Computed values

Sr2GeS4 [P2_1/m, monoclinic]
functional: r2SCAN+rVV10
hole eff. mass (b direction): 0.32 m₀
hole mass 3° off the bc-plane normal: 3.0 m₀
mh at 3° to [001]: 7.4 m₀

Ag2FeF8 [P-3m1]
functional: r2SCAN+U
ωp: 1.36 eV
√⟨v_F²⟩: 2.64 ×10⁵ m/s
ρ·λ: 71.4 ×10⁻¹⁶ Ω m²
lowest Drude plasma frequency: 0.39 eV
maximum plasma frequency: 1.64 eV
product of bulk resistivity and mean free path (ρ0λ) along the optimal axis: 49.0 ×10⁻¹⁶ Ω m²

SnIrRuMn [F-43m, cubic]
functional: r2SCAN
partial DOS of Mn 3d states at EF per eV and Mn atom: 0.31
partial DOS of Ru 4d states at EF per eV and Ru atom: 0.83
partial DOS of Ir 5d states at EF per eV and Ir atom: 0.49
partial DOS of Sn 5s states at EF per eV and Sn atom: 0.014
partial DOS of Sn 5p states at EF per eV and Sn atom: 0.10

Mn2Se3S [Pm]
functional: r2SCAN+rVV10
remark: metallic, and in good metals electrons carry most of the heat
B/G: 1.75
vl: 3.51 km/s
vt: 2.00 km/s
average sound velocity: 2.22 km/s
Debye characteristic temperature: 243 K
minimum lattice contribution to the thermal conductivity: 0.56 W/m·K

Pt9NbTi2 [P4/mmm, tetragonal]
functional: r2SCAN
formation energy from the elements: -0.80 eV atom⁻¹

YNiSO7H3 [Pnma, orthorhombic]
functional: r2SCAN+U shifted to the HSE06 gap
RI at 589 nm (along a): 1.72
index of refraction along b at a wavelength of 589 nm: 1.70
real part of the refractive index for E ∥ c at 589 nm: 1.71

PdAu2F8 [P21/c]
functional: HSE06
computed Eg: 3.35 eV

Zr3Zn2 [C2/m]
functional: r2SCAN
R(450 nm): 55 %
R(550 nm): 55 %
R(633 nm): 55 %
R(650 nm): 55 %

FeLi3O2F2 [P2/c, monoclinic]
functional: r2SCAN+U
atomic volume: 8.8 A^3/atom

Ga10MnY2 [I4/mmm, tetragonal]
functional: r2SCAN
average net Bader charge per Y atom: 1.64 e
average net Bader charge per Mn atom: 0.16 e
average net Bader charge per Ga atom: -0.34 e

Cr6UP4 [Pmmn, orthorhombic]
functional: r2SCAN
formation energy from the elements: -0.55 eV atom⁻¹

BiIn2Ti5 [I4/mmm, tetragonal]
functional: r2SCAN
net spin moment: 0.00 Bohr magnetons per atom

ordered Rb0.5Li0.5Cl [Cmcm, orthorhombic]
functional: r2SCAN+rVV10
average QTAIM atomic volume of Rb: 27.3 Å³
average QTAIM atomic volume of Li: 3.6 Å³
average QTAIM atomic volume of Cl: 36.6 Å³

UHgO4 [Cmmm, orthorhombic]
functional: r2SCAN+rVV10
shortest U–O bond length: 1.85 Å
shortest Hg–O bond length: 2.05 Å

SnMn2HgCl8 [P2/m, monoclinic]
functional: r2SCAN+U+rVV10
computed Eg: 1.79 eV

La8RhCu2 [C2/m]
functional: r2SCAN
B0: 41 GPa